DFT results

r2SCAN+rVV10 gives the 237Np Mössbauer spectrum of Na3MnNp2Te6 in C2/m a Np isomer shift δ (vs. NpAl₂) of 15 mm/s.
r2SCAN meta-GGA predicts that CaFe2O4-type SrSc₂O₄ has a shear elastic modulus of 90.2 GPa, a Young's modulus E of 227 GPa, a Poisson ratio (ν) of 0.26, a volumetric mass density of 4.60 g/cm³, a bulk modulus B of 155 GPa and a universal elastic anisotropy index of 0.09. Measurements on it find a density of 4.59 g/cm³.